First-principles data

compound & symmetry & case & method & remark & energy of substitution [eV] \\
\hline
In5GaP3As3 & Pm & cadmium at the indium position (Cd_In) (site 2 of 5), 1 in every 10 substituted & BLYP & doubtful: it includes the strain energy of another functional's geometry & 0.7 \\
NiSiP2 & P3m1 & germanium at the silicon position (Ge_Si), 1 in every 9 substituted & LDA & doubtful: it includes the strain energy of another functional's geometry & 0.4 \\
K5AuP2 & P63/mmc & Rb substituting for K (next to 7 K and 4 P), 1 in 30 & r²SCAN & - & 0.1 \\
ruthenium monohydride & Fm-3m & titanium at the ruthenium position (Ti_Ru), 1 in every 16 substituted & LDA & doubtful: it includes the strain energy of another functional's geometry & -2.4 \\
Na2Al2SSe3 & C2 & tin at the aluminum position (Sn_Al), 1 in every 8 substituted & LDA & doubtful: it includes the strain energy of another functional's geometry & 2.3 \\
Sc4RhPd2Ga & R-3m & indium at the gallium position (In_Ga), 1 in every 4 substituted & SevenNet-l3i5 (machine-learned potential) & - & 0.6 \\
Mg3Cd3Se2Te4 & P3m1 & indium at the cadmium position (In_Cd) (site 1 of 3), 1 in every 9 substituted & HSE & doubtful: it includes the strain energy of another functional's geometry & 1.3 \\
LiNbO3-type zinc metastannate & - & silver at the tin position (Ag_Sn), 1 in every 8 substituted & HSE & doubtful: the run may have ended in a false, metastable or unconverged electronic or spin state & 8.1 \\
AgAl7 & Fm-3m & Pd substituting for Ag, 1 in 4 & GGA-PBEsol & - & -1.6 \\
LaIrCoSi2 & I-4m2 & zinc at the cobalt position (Zn_Co), 1 in every 5 substituted & LDA & doubtful: it includes the strain energy of another functional's geometry & 1.1 \\
Zr4CuP & P4/mcc & carbon at the phosphorus position (C_P), 1 in every 4 substituted & GGA-PBEsol & - & 3.1 \\
ScFe2Al4 & I4/mmm & thallium at the aluminum position (Tl_Al), 1 in every 16 substituted & r²SCAN & - & 1.7 \\